First-principles data

## Nb1 Rh1, (101)-oriented slab, about 11 Å thick, with Ta for the outermost Nb
N12 results
density of states within about 0.2 eV of the Fermi level: 0.684 states/eV per atom